Relaxed structures from a DFT study of ZnS (F-43m); in tension along [111]

They can include metastable forms, forms that only their symmetry keeps from distorting, and reference structures, such as a clean host or a free molecule. Many lattices were held, and may come from another functional.

The crystal (ZnS), relaxed in r2SCAN with its tensile strain held at 1% and its other strains free:
{"group": "R3m", "cell": {"a": 3.804, "c": 9.434}, "sites": [["S", "3a", 0, 0, 0.2493], ["Zn", "3a", 0, 0, 0.0007]]}

The crystal (ZnS), relaxed in r2SCAN with its tensile strain held at 2.5% and its other strains free:
{"group": "R3m", "cell": {"a": 3.792, "c": 9.574}, "sites": [["S", "3a", 0, 0, 0.2484], ["Zn", "3a", 0, 0, 0.0016]]}

The crystal (ZnS), relaxed in r2SCAN with its tensile strain held at 5% and its other strains free:
{"group": "R3m", "cell": {"a": 3.772, "c": 9.808}, "sites": [["S", "3a", 0, 0, 0.7529], ["Zn", "3a", 0, 0, 0.9971]]}

The crystal (ZnS), relaxed in r2SCAN with its tensile strain held at 7.5% and its other strains free:
{"group": "R3m", "cell": {"a": 3.756, "c": 10.041}, "sites": [["S", "3a", 0, 0, 0.7538], ["Zn", "3a", 0, 0, 0.9962]]}

The crystal (ZnS), relaxed in r2SCAN with its tensile strain held at 10% and its other strains free:
{"group": "R3m", "cell": {"a": 3.744, "c": 10.275}, "sites": [["S", "3a", 0, 0, 0.2461], ["Zn", "3a", 0, 0, 0.0039]]}

The crystal (ZnS), relaxed in r2SCAN with its tensile strain held at 12.5% and its other strains free:
{"group": "R3m", "cell": {"a": 3.738, "c": 10.508}, "sites": [["S", "3a", 0, 0, 0.7529], ["Zn", "3a", 0, 0, 0.9971]]}

The crystal (ZnS), relaxed in r2SCAN with its tensile strain held at 15% and its other strains free:
{"group": "R3m", "cell": {"a": 3.742, "c": 10.742}, "sites": [["S", "3a", 0, 0, 0.7501], ["Zn", "3a", 0, 0, 0.9999]]}

The crystal (ZnS), relaxed in r2SCAN with its tensile strain held at 17.5% and its other strains free:
{"group": "R3m", "cell": {"a": 3.758, "c": 10.975}, "sites": [["S", "3a", 0, 0, 0.7452], ["Zn", "3a", 0, 0, 0.0048]]}

The crystal (ZnS), relaxed in r2SCAN with its tensile strain held at 13.75% and its other strains free:
{"group": "R3m", "cell": {"a": 3.739, "c": 10.625}, "sites": [["S", "3a", 0, 0, 0.7517], ["Zn", "3a", 0, 0, 0.9983]]}

The crystal (ZnS), relaxed in PBEsol with its tensile strain held at 1% and its other strains free:
{"group": "R3m", "cell": {"a": 3.78, "c": 9.376}, "sites": [["S", "3a", 0, 0, 0.2493], ["Zn", "3a", 0, 0, 0.0007]]}

The crystal (ZnS), relaxed in PBEsol with its tensile strain held at 2.5% and its other strains free:
{"group": "R3m", "cell": {"a": 3.768, "c": 9.515}, "sites": [["S", "3a", 0, 0, 0.2483], ["Zn", "3a", 0, 0, 0.0017]]}

The crystal (ZnS), relaxed in PBEsol with its tensile strain held at 5% and its other strains free:
{"group": "R3m", "cell": {"a": 3.748, "c": 9.747}, "sites": [["S", "3a", 0, 0, 0.2469], ["Zn", "3a", 0, 0, 0.0031]]}

The crystal (ZnS), relaxed in PBEsol with its tensile strain held at 7.5% and its other strains free:
{"group": "R3m", "cell": {"a": 3.731, "c": 9.979}, "sites": [["S", "3a", 0, 0, 0.754], ["Zn", "3a", 0, 0, 0.996]]}

The crystal (ZnS), relaxed in PBEsol with its tensile strain held at 10% and its other strains free:
{"group": "R3m", "cell": {"a": 3.717, "c": 10.211}, "sites": [["S", "3a", 0, 0, 0.7544], ["Zn", "3a", 0, 0, 0.9956]]}

The crystal (ZnS), relaxed in PBEsol with its tensile strain held at 12.5% and its other strains free:
{"group": "R3m", "cell": {"a": 3.71, "c": 10.443}, "sites": [["S", "3a", 0, 0, 0.2464], ["Zn", "3a", 0, 0, 0.0036]]}

The crystal (ZnS), relaxed in PBEsol with its tensile strain held at 13.75% and its other strains free:
{"group": "R3m", "cell": {"a": 3.71, "c": 10.559}, "sites": [["S", "3a", 0, 0, 0.2472], ["Zn", "3a", 0, 0, 0.0028]]}

The crystal (ZnS), relaxed in PBEsol with its tensile strain held at 17.5% and its other strains free:
{"group": "R3m", "cell": {"a": 3.727, "c": 10.908}, "sites": [["S", "3a", 0, 0, 0.7472], ["Zn", "3a", 0, 0, 0.0028]]}

The crystal (ZnS), relaxed in PBEsol with its tensile strain held at 16.25% and its other strains free:
{"group": "R3m", "cell": {"a": 3.716, "c": 10.792}, "sites": [["S", "3a", 0, 0, 0.2501], ["Zn", "3a", 0, 0, 0.9999]]}

The crystal (ZnS), relaxed in PBEsol with its tensile strain held at 15% and its other strains free:
{"group": "R3m", "cell": {"a": 3.712, "c": 10.675}, "sites": [["S", "3a", 0, 0, 0.7516], ["Zn", "3a", 0, 0, 0.9984]]}

The crystal (ZnS), relaxed in RPBE with its tensile strain held at 1% and its other strains free:
{"group": "R3m", "cell": {"a": 3.89, "c": 9.644}, "sites": [["S", "3a", 0, 0, 0.7506], ["Zn", "3a", 0, 0, 0.9994]]}

The crystal (ZnS), relaxed in RPBE with its tensile strain held at 2.5% and its other strains free:
{"group": "R3m", "cell": {"a": 3.879, "c": 9.788}, "sites": [["S", "3a", 0, 0, 0.2487], ["Zn", "3a", 0, 0, 0.0013]]}

The crystal (ZnS), relaxed in RPBE with its tensile strain held at 5% and its other strains free:
{"group": "R3m", "cell": {"a": 3.862, "c": 10.026}, "sites": [["S", "3a", 0, 0, 0.7522], ["Zn", "3a", 0, 0, 0.9978]]}

The crystal (ZnS), relaxed in RPBE with its tensile strain held at 7.5% and its other strains free:
{"group": "R3m", "cell": {"a": 3.848, "c": 10.265}, "sites": [["S", "3a", 0, 0, 0.7524], ["Zn", "3a", 0, 0, 0.9976]]}

The crystal (ZnS), relaxed in RPBE with its tensile strain held at 10% and its other strains free:
{"group": "R3m", "cell": {"a": 3.841, "c": 10.504}, "sites": [["S", "3a", 0, 0, 0.7515], ["Zn", "3a", 0, 0, 0.9985]]}

The crystal (ZnS), relaxed in RPBE with its tensile strain held at 12.5% and its other strains free:
{"group": "R3m", "cell": {"a": 3.843, "c": 10.742}, "sites": [["S", "3a", 0, 0, 0.2515], ["Zn", "3a", 0, 0, 0.9985]]}

The crystal (ZnS), relaxed in RPBE with its tensile strain held at 15% and its other strains free:
{"group": "R3m", "cell": {"a": 3.857, "c": 10.981}, "sites": [["S", "3a", 0, 0, 0.2568], ["Zn", "3a", 0, 0, 0.9932]]}

The crystal (ZnS), relaxed in RPBE with its tensile strain held at 11.25% and its other strains free:
{"group": "R3m", "cell": {"a": 3.841, "c": 10.623}, "sites": [["S", "3a", 0, 0, 0.7501], ["Zn", "3a", 0, 0, 0.9999]]}
